Calculated properties

hexagonal Ba$_2$IrO$_6$ [P6$_3$mc, hexagonal] | DFT-r2SCAN (remark: may be too low, without LO-TO splitting) | max. phonon frequency: 747 cm-1
ZnGeTeO6 [P312] | DFT-r2SCAN | max. phonon frequency: 746 cm-1 | highest zone-centre LO frequency: 746 cm-1 | centroid of the phonon DOS: 408 cm-1 | Debye temperature θ$_D$ from the average phonon frequency: 783 K | max. phononic bandgap width: 7 cm-1 | zero-point vibrational energy: 75.9 meV atom⁻¹
BaIr2In9 [P6/mmm] | DFT-r2SCAN | max. phonon frequency: 256 cm-1 | centroid of the phonon DOS: 104 cm-1 | Debye temperature θ$_D$ from the average phonon frequency: 200 K | max. phononic bandgap width: 69 cm-1 | zero-point vibrational energy: 19.4 meV atom⁻¹ | mass-specific isochoric heat capacity at 298 K: 0.187 J/g·K
type-I clathrate Si [Pm-3n] | DFT-r2SCAN | max. phonon frequency: 484 cm-1 | centroid of the phonon DOS: 327 cm-1 | Debye temperature θ$_D$ from the average phonon frequency: 627 K | max. phononic bandgap width: 8 cm-1 | zero-point vibrational energy: 60.7 meV atom⁻¹ | mass-specific isochoric heat capacity at 298 K: 0.711 J/g·K [lab value: Si (phase not stated): Debye temperature = 625 K (100 to 300 K, calorimetric, chosen to fit specific heat at 100-300 K)]
rhombohedral Ba$_3$MoO$_6$ [R$\bar{3}$, rhombohedral] | DFT-r2SCAN | max. phonon frequency: 734 cm-1 | centroid of the phonon DOS: 275 cm-1 | Debye temperature θ$_D$ from the average phonon frequency: 528 K | max. phononic bandgap width: 74 cm-1 | zero-point vibrational energy: 51.2 meV atom⁻¹ | mass-specific isochoric heat capacity at 298 K: 0.346 J/g·K
(VO)2P2O7 [Pbcn] | r²SCAN+U | max. phonon frequency: 1297 cm-1 | highest zone-centre LO frequency: 1297 cm-1 | centroid of the phonon DOS: 508 cm-1 | Debye temperature θ$_D$ from the average phonon frequency: 975 K | max. phononic bandgap width: 106 cm-1 | zero-point vibrational energy: 94.5 meV atom⁻¹
tetragonal CoNiSi$_4$ [P4/mmm, tetragonal] | DFT-r2SCAN | max. phonon frequency: 441 cm-1 | centroid of the phonon DOS: 302 cm-1 | Debye temperature θ$_D$ from the average phonon frequency: 579 K | max. phononic bandgap width: 0 cm-1 | zero-point vibrational energy: 56.1 meV atom⁻¹ | mass-specific isochoric heat capacity at 298 K: 0.542 J/g·K
trigonal Rb$_6$OTe$_2$ [P$\bar{3}$m1, trigonal] | r²SCAN+rVV10 | max. phonon frequency: 306 cm-1 | highest zone-centre LO frequency: 306 cm-1 | centroid of the phonon DOS: 91 cm-1 | Debye temperature θ$_D$ from the average phonon frequency: 174 K | max. phononic bandgap width: 83 cm-1 | zero-point vibrational energy: 16.9 meV atom⁻¹
La2CuN2F2 [I4/mmm] | DFT-r2SCAN | max. phonon frequency: 534 cm-1 | centroid of the phonon DOS: 239 cm-1 | Debye temperature θ$_D$ from the average phonon frequency: 458 K | max. phononic bandgap width: 0 cm-1 | zero-point vibrational energy: 44.4 meV atom⁻¹ | mass-specific isochoric heat capacity at 298 K: 0.377 J/g·K
monoclinic Au$_2$InTe$_3$ [Cc, monoclinic] | r²SCAN+rVV10 | max. phonon frequency: 172 cm-1 | centroid of the phonon DOS: 98 cm-1 | Debye temperature θ$_D$ from the average phonon frequency: 187 K | max. phononic bandgap width: 22 cm-1 | zero-point vibrational energy: 18.2 meV atom⁻¹ | mass-specific isochoric heat capacity at 298 K: 0.164 J/g·K
rhombohedral MgRh$_2$RuO$_6$ [R3, rhombohedral] | DFT-r2SCAN (remark: may be too low, without LO-TO splitting) | max. phonon frequency: 639 cm-1
Cu2Cr3SnS8 [R-3m] | DFT-r2SCAN | max. phonon frequency: 374 cm-1 | centroid of the phonon DOS: 231 cm-1 | Debye temperature θ$_D$ from the average phonon frequency: 443 K | max. phononic bandgap width: 10 cm-1 | zero-point vibrational energy: 42.9 meV atom⁻¹ | mass-specific isochoric heat capacity at 298 K: 0.473 J/g·K
Ca2TiMoO6 [P-1] | r²SCAN+U | max. phonon frequency: 765 cm-1 | centroid of the phonon DOS: 343 cm-1 | Debye temperature θ$_D$ from the average phonon frequency: 658 K | max. phononic bandgap width: 95 cm-1 | zero-point vibrational energy: 63.8 meV atom⁻¹ | mass-specific isochoric heat capacity at 298 K: 0.611 J/g·K
triclinic Hf$_7$TiO$_{16}$ [P$\bar{1}$, triclinic] | DFT-r2SCAN | max. phonon frequency: 808 cm-1 | highest zone-centre LO frequency: 808 cm-1 | centroid of the phonon DOS: 372 cm-1 | Debye temperature θ$_D$ from the average phonon frequency: 714 K | max. phononic bandgap width: 0 cm-1 | zero-point vibrational energy: 69.2 meV atom⁻¹
trigonal Mo$_3$Te$_2$S$_4$ [P3m1, trigonal] | r²SCAN+rVV10 (remark: has imaginary modes; may be too low, without LO-TO splitting) | max. phonon frequency: 453 cm-1
double perovskite Ba$_2$MgTeO$_6$ | DFT-r2SCAN | max. phonon frequency: 719 cm-1 | centroid of the phonon DOS: 324 cm-1 | Debye temperature θ$_D$ from the average phonon frequency: 621 K | max. phononic bandgap width: 50 cm-1 | zero-point vibrational energy: 60.2 meV atom⁻¹ | mass-specific isochoric heat capacity at 298 K: 0.380 J/g·K